Q: What does r2SCAN+SOC give for neutral antisite Au on the Pd sublattice (next to 3 Au, 4 Pd and 5 Pt) in monoclinic Pt<sub>3</sub>Pd<sub>4</sub>Au (space group C2/m) (32-atom supercell, elemental reference states) (remark: doubtful: it includes the strain energy of another functional's geometry)?
A: The ΔE<sub>f</sub> is 0.12 eV.

Q: What does r²SCAN give for neutral antisite Cu on the Si sublattice in orthorhombic Cu<sub>3</sub>Si (space group Pmmn) (Si-rich case, periodic cell with 32 atoms)?
A: The ΔE<sub>f</sub> is 0.27 eV.

Q: What does optPBE-vdW give for a neutral native O interstitial in cubic Cs<sub>3</sub>SO<sub>4</sub>F (space group P-43m) (36-atom supercell, elemental reference states) (remark: doubtful: it includes the strain energy of another functional's geometry)?
A: The ΔE<sub>f</sub> is 2.83 eV.

Task: estimate the SevenNet-l3i5 (machine-learned potential) result for a neutral Ca-site vacancy in tetragonal Ca<sub>2</sub>NiZn<sub>7</sub> (space group P-4m2) (30-atom supercell, elemental reference states).
Answer: ΔE<sub>f</sub> 2.43 eV

Q: What does BEEF-vdW give for a neutral C-site vacancy (site 4 of 4) in trigonal Nb<sub>2</sub>MoAlC<sub>2</sub> (space group P3m1) (48-atom supercell, elemental reference states) (remark: doubtful: it includes the strain energy of another functional's geometry)?
A: The ΔE<sub>f</sub> is -0.10 eV.

Task: estimate the r2SCAN+rVV10 result for neutral antisite I on the Cl sublattice in orthorhombic NbCl<sub>2</sub>I<sub>2</sub> (space group Immm) (40-atom supercell, elemental reference states).
Answer: ΔE<sub>f</sub> 1.15 eV

Task: estimate the HSE06 result for neutral antisite Ga on the Br sublattice (site 1 of 2) in triclinic AgGaBr<sub>2</sub>I<sub>2</sub> (space group P1) (30-atom supercell, elemental reference states).
Answer: ΔE<sub>f</sub> 2.54 eV

Task: estimate the r²SCAN result for a neutral In-site vacancy (site 2 of 7) in trigonal In<sub>7</sub>GaP<sub>5</sub>As<sub>3</sub> (space group P3m1) (48-atom supercell, elemental reference states) (remark: doubtful).
Answer: ΔE<sub>f</sub> 3.82 eV

Q: What does vdW-DF-cx give for a neutral Se-site vacancy (site 1 of 4) in trigonal TaPt<sub>2</sub>S<sub>2</sub>Se<sub>4</sub> (space group P3m1) (36-atom supercell, elemental reference states) (remark: doubtful: it includes the strain energy of another functional's geometry)?
A: The ΔE<sub>f</sub> is 2.05 eV.

Task: estimate the PBEsol result for a neutral Ge-site vacancy (next to 2 Ni, 4 Pt and 2 Ru) in orthorhombic RuPt<sub>4</sub>NiGe<sub>4</sub> (space group Amm2) (30-atom supercell, elemental reference states).
Answer: ΔE<sub>f</sub> 2.34 eV

Q: What does r2SCAN+D4 give for a neutral H-site vacancy in a sheet of H<sub>2</sub>Cd<sub>2</sub>O<sub>3</sub> (28-atom supercell, elemental reference states)?
A: The ΔE<sub>f</sub> is 2.86 eV.

Q: What does PET-OMAD-S (machine-learned potential) give for neutral antisite Pd on the Ta sublattice in hexagonal HfTaPd<sub>6</sub> (space group P6<sub>3</sub>/mmc) (48-atom supercell, elemental reference states)?
A: The ΔE<sub>f</sub> is 0.69 eV.

Task: estimate the optB88-vdW result for a neutral Ge-site vacancy in trigonal TaGe<sub>2</sub> (space group P3<sub>2</sub>12) (Ge-rich case, periodic cell with 27 atoms) (remark: doubtful: it includes the strain energy of another functional's geometry).
Answer: ΔE<sub>f</sub> 0.69 eV

Q: What does MACE-MPA-0 (machine-learned potential) give for a neutral Cd vacancy (site 3 of 4) in Cd2SSe (space group Cm) (32-atom cell, from the pure elements)?
A: The ΔE<sub>f</sub> is 2.53 eV.

Q: What does HSE06 give for a neutral Sb-site vacancy in skutterudite BaFe<sub>4</sub>Sb<sub>12</sub> (34-atom supercell, elemental reference states) (remark: doubtful: it includes the strain energy of another functional's geometry)?
A: The ΔE<sub>f</sub> is 0.98 eV.

Task: estimate the SCAN+rVV10 result for a neutral O-site vacancy (site 2 of 2) in tetragonal BaSrW<sub>2</sub>O<sub>8</sub> (space group I-4m2) (36-atom supercell, elemental reference states) (remark: doubtful: it includes the strain energy of another functional's geometry).
Answer: ΔE<sub>f</sub> 5.36 eV

Task: estimate the HSE06 result for neutral antisite Zn on the Te sublattice (site 4 of 8) in triclinic ordered Hg<sub>0.625</sub>Zn<sub>0.375</sub>Te (space group P1) (32-atom supercell, elemental reference states) (remark: doubtful: it includes the strain energy of another functional's geometry).
Answer: ΔE<sub>f</sub> 2.74 eV

Task: estimate the SevenNet-l3i5 (machine-learned potential) result for a neutral native Sc interstitial in monoclinic Sc<sub>6</sub>As<sub>5</sub>Se (space group C2/m) (36-atom supercell, elemental reference states).
Answer: ΔE<sub>f</sub> 2.68 eV

Task: estimate the r²SCAN result for a neutral N-site vacancy in tetragonal LiCaN (space group P4<sub>2</sub>/mmc) (24-atom supercell, elemental reference states).
Answer: ΔE<sub>f</sub> 3.38 eV

Task: estimate the PBEsol result for a neutral Sr-on-Y antisite in SrYCuS3 (space group Cmcm) (36-atom cell, from the pure elements).
Answer: ΔE<sub>f</sub> 2.02 eV

Task: estimate the PET-MAD-S 1.6 (machine-learned potential) result for neutral antisite Zr on the Pd sublattice in tetragonal ZrPd<sub>2</sub> (space group I4/mmm) (Zr-rich case, periodic cell with 27 atoms).
Answer: ΔE<sub>f</sub> 0.54 eV

Q: What does BEEF-vdW give for a neutral Ti-site vacancy in trigonal Zr<sub>2</sub>TiS<sub>6</sub> (space group P-3m1) (36-atom supercell, elemental reference states) (remark: doubtful: it includes the strain energy of another functional's geometry)?
A: The ΔE<sub>f</sub> is 7.06 eV.

Task: estimate the MS-PBEl result for a neutral Ba-site vacancy (site 2 of 2) in rhombohedral Ba<sub>2</sub>NiCu (space group R3m) (28-atom supercell, elemental reference states) (remark: doubtful: it includes the strain energy of another functional's geometry).
Answer: ΔE<sub>f</sub> 1.69 eV

Task: estimate the SevenNet-l3i5+D3(BJ) (machine-learned potential) result for neutral antisite Li on the Si sublattice in tetragonal Li<sub>2</sub>BaSiTe<sub>4</sub> (space group I-42m) (32-atom supercell, elemental reference states).
Answer: ΔE<sub>f</sub> 0.32 eV

Task: estimate the r2SCAN+D3(BJ) result for a neutral Se-site vacancy (site 4 of 4) in trigonal SnPt<sub>2</sub>S<sub>2</sub>Se<sub>4</sub> (space group P3m1) (36-atom supercell, elemental reference states).
Answer: ΔE<sub>f</sub> 2.11 eV

Q: What does PBEsol give for a neutral Ag-site vacancy in orthorhombic KAgO<sub>2</sub> (space group Pmmm) (32-atom supercell, elemental reference states)?
A: The ΔE<sub>f</sub> is 4.04 eV.

Q: What does r2SCAN+D3(BJ) give for a neutral Nb-on-Mo antisite (next to 3 S and 3 Se) in Nb2Mo3S7Se3 (space group Cm) (45-atom cell, from the pure elements)?
A: The ΔE<sub>f</sub> is -0.67 eV.

Q: What does PBEsol give for neutral antisite Sn on the Se sublattice in hexagonal Sc<sub>4</sub>SnC<sub>2</sub>Se (space group P-6m2) (32-atom supercell, elemental reference states)?
A: The ΔE<sub>f</sub> is 3.51 eV.

Task: estimate the SCAN result for a neutral Au-site vacancy in hexagonal Ta<sub>4</sub>AuSiC<sub>2</sub> (space group P-6m2) (32-atom supercell, elemental reference states) (remark: doubtful: it includes the strain energy of another functional's geometry).
Answer: ΔE<sub>f</sub> 2.54 eV

Q: What does r²SCAN give for a neutral Au vacancy in Ca4PdAu2Ag (space group R-3m) (32-atom cell, from the pure elements)?
A: The ΔE<sub>f</sub> is 1.65 eV.

Q: What does MACE-MPA-0 (machine-learned potential) give for a neutral Sc vacancy (site 3 of 3) in Sc5Se8 (space group C2/m) (26-atom cell, Se-rich) (remark: doubtful: the cell, or its vacuum, may be too small for this result)?
A: The ΔE<sub>f</sub> is 2.53 eV.

Q: What does HSE06 give for a neutral K-site vacancy in trigonal KBaSb (space group P31m) (27-atom supercell, elemental reference states) (remark: doubtful: it includes the strain energy of another functional's geometry)?
A: The ΔE<sub>f</sub> is 1.63 eV.